First-principles data

Formula & Space group & Functional & Result \\
\hline
Ca2CoHfO6 & P21/c, no. 14 & r²SCAN+U & largest on-site spin moment (sphere-integrated) 1.00 μB; energy difference E_non-AM − E_AM between the most stable non-altermagnetic and altermagnetic orders -1.3 meV per magnetic atom \\
C15H11NS & Cmc21, no. 36 & r²SCAN+rVV10 & bulk/shear modulus ratio 2.13; longitudinal speed of sound 3.68 km s⁻¹; transverse speed of sound 1.98 km s⁻¹; mean sound velocity v_m 2.21 km s⁻¹; Debye temperature 307 K; κ_L,min 0.92 W m⁻¹ K⁻¹ \\
AlB2CeO6 & R-3, no. 148 & r²SCAN+U shifted to the HSE06 gap & refractive index in the long-wavelength limit 1.72; high-frequency relative permittivity 2.95; optical constant n at 589 nm 1.73; long-wavelength refractive-index anisotropy 0.047; birefringence at 589 nm 0.048; Abbe coefficient 76 \\
Ba4Bi3O12Zn & Im-3m, no. 229 & r2SCAN & n(Ba 5p) per atom summed over filled states 5.9; barycentre of the filled part of the Ba 5p band referenced to the Fermi energy -12.16 eV; n(Bi 6s) per atom summed over filled states 1.1; barycentre of the filled part of the Bi 6s band referenced to the Fermi energy -9.69 eV; n(Bi 6p) per atom summed over filled states 1.1; barycentre of the filled part of the Bi 6p band referenced to the Fermi energy -5.38 eV \\
Fe3Zn22 & C2/m, no. 12 & r2SCAN & mean atomic volume 14 Å^3/atom \\
N2SeZr2 & P-3m1, no. 164 & r2SCAN & electron eff. mass (ab plane) 0.35 m0; m_e* along c 0.76 m0 \\
O9V4 & Pnma, no. 62 & r2SCAN & Curie temperature 197 K; magnetic transition temperature (MFA) 392 K; T_CW 355 K; width of the magnon spectrum 607 meV \\
C6H6BBrO2 & P-1 & r²SCAN+rVV10 & b-axis hole effective mass 1.1 m0; hole effective mass at 13° from the c* axis 3.6 m0; valence-band hole effective mass at an angle of 3° to the reciprocal axis a* 17 m0 \\
Mg30MnNbO32 & P4/mmm, no. 123 & r²SCAN+U & Mn local moment 4.20 μB; Nb local moment -1.43 μB \\
RbBrF2 & P63/mmc & r²SCAN shifted to the HSE06 gap & threshold energy for direct absorption of 1 per micrometer 6.91 eV; calculated E_onset − E_g 2.31 eV; threshold energy for direct absorption of 10 per micrometer 7.01 eV; direct contribution to the absorption coefficient at 589 nm 0.00 per μm; ideal solar cell efficiency for a 0.5 μm thick absorber with direct absorption only 0.0 % \\
I3NbTe & P2/c, no. 13 & r²SCAN+rVV10 & Te–Te nearest-neighbor distance 2.70 Å; nearest-neighbour Nb–I distance 2.79 Å; nearest-neighbour Nb–Te distance 2.79 Å \\
C10H7N3O & P-1, no. 2 & r²SCAN+rVV10 & mean Bader atomic volume of carbon 9.5 Å^3; mean Bader atomic volume of hydrogen 5.3 Å^3; mean Bader atomic volume of oxygen 14.2 Å^3; mean Bader atomic volume of nitrogen 17.9 Å^3 \\